First-principles data

Within r2SCAN meta-GGA, La3LuO6 (space group P21/c) is found to have a density of 7.16 g/cm³, an energy above competing phases of 62 meV/atom and a cohesive energy of 6.99 eV/atom.
Ta2MoC2 (space group #194) was studied in r2SCAN meta-GGA, where its density equals 12.99 g/cm³, its energy above competing phases equals 187 meV/atom, its cohesive energy equals 7.73 eV/atom and its states at Fermi level equals 0.32 per eV per atom.
BaGa4 (space group I4/mmm) was studied in r2SCAN meta-GGA, where its density equals 6.18 g/cm³, its energy above competing phases equals -121 meV/atom, its cohesive energy equals 3.19 eV/atom and its states at Fermi level equals 0.25 per eV per atom.
Within r2SCAN+rVV10, AgIn2AsTe2 (space group #119) is found to have a density of 5.85 g/cm³, an energy above competing phases of 12 meV/atom and a cohesive energy of 3.08 eV/atom.
FeGa2S5 (space group #13) was studied in r2SCAN+rVV10, where its density equals 3.93 g/cm³, its energy above competing phases equals 198 meV/atom and its cohesive energy equals 3.82 eV/atom.
Mn2GeWO6 (space group #1) was studied in r2SCAN+U, where its density equals 6.87 g/cm³ and its energy above competing phases equals 95 meV/atom.
Within r2SCAN meta-GGA, Y2Cu5Bi (space group #187) is found to have a density of 7.19 g/cm³, an energy above competing phases of 208 meV/atom, a cohesive energy of 3.97 eV/atom and a states at Fermi level of 0.36 per eV per atom.
MnFeF5 (space group #71) was studied in r2SCAN+U, where its density equals 3.58 g/cm³.
BiMoSbSe5 (space group #1) was studied in r2SCAN+rVV10, where its density equals 6.36 g/cm³, its energy above competing phases equals 54 meV/atom and its cohesive energy equals 3.56 eV/atom.
Within r2SCAN meta-GGA, Cu6Sn (space group #143) is found to have a density of 8.23 g/cm³, an energy above competing phases of 28 meV/atom, a cohesive energy of 3.78 eV/atom and a states at Fermi level of 0.27 per eV per atom.
Within r2SCAN+rVV10, Bi2CuInO6 (space group #1) is found to have a density of 8.63 g/cm³ and a cohesive energy of 4.16 eV/atom.
CuMgGe3N5 (space group #9) was studied in r2SCAN meta-GGA, where its density equals 5.49 g/cm³, its energy above competing phases equals 70 meV/atom and its cohesive energy equals 4.42 eV/atom.
Within r2SCAN+U, Ca2Cu5CoO8 (space group P-4m2) is found to have a density of 5.61 g/cm³ and an energy above competing phases of 30 meV/atom.
W3Fe7Si2 (space group #156) was studied in r2SCAN meta-GGA, where its density equals 11.13 g/cm³, its energy above competing phases equals 50 meV/atom, its cohesive energy equals 5.60 eV/atom and its states at Fermi level equals 0.53 per eV per atom.
Within r2SCAN+U+rVV10, Bi2NiO5 (space group #15) is found to have a density of 8.19 g/cm³ and an energy above competing phases of 44 meV/atom.
Within r2SCAN+rVV10, Mg5Se3 (space group #123) is found to have a density of 3.54 g/cm³, an energy above competing phases of 351 meV/atom, a cohesive energy of 2.90 eV/atom and a states at Fermi level of 0.25 per eV per atom.
Cr4CH3 (space group Pm-3m) was studied in r2SCAN meta-GGA, where its density equals 6.04 g/cm³, its energy above competing phases equals 83 meV/atom, its cohesive energy equals 3.61 eV/atom and its states at Fermi level equals 0.24 per eV per atom.
Within r2SCAN+rVV10, Cu2Mo2S5 (space group #4) is found to have a density of 4.94 g/cm³, an energy above competing phases of 36 meV/atom and a cohesive energy of 4.66 eV/atom.
Au7Sn2C (space group #147) was studied in r2SCAN meta-GGA, where its density equals 13.39 g/cm³, its energy above competing phases equals 288 meV/atom, its cohesive energy equals 3.57 eV/atom and its states at Fermi level equals 0.25 per eV per atom.
Within r2SCAN+rVV10, Y2Cu2MgS5 (space group #15) is found to have a density of 4.39 g/cm³, an energy above competing phases of 35 meV/atom and a cohesive energy of 5.02 eV/atom.
Within r2SCAN meta-GGA, BaZnO (space group #123) is found to have a density of 5.98 g/cm³, an energy above competing phases of 129 meV/atom, a cohesive energy of 3.86 eV/atom and a states at Fermi level of 0.24 per eV per atom.
Within r2SCAN+rVV10, Nd2Pd3Sb4 (space group #64) is found to have a density of 9.04 g/cm³, an energy above competing phases of 71 meV/atom and a states at Fermi level of 0.53 per eV per atom.
SeI2O6 (space group #15) was studied in r2SCAN+rVV10, where its density equals 4.74 g/cm³, its energy above competing phases equals 73 meV/atom and its cohesive energy equals 2.88 eV/atom.
Within r2SCAN meta-GGA, YAg2ScO4 (space group #60) is found to have a density of 5.70 g/cm³, an energy above competing phases of 15 meV/atom and a cohesive energy of 5.63 eV/atom.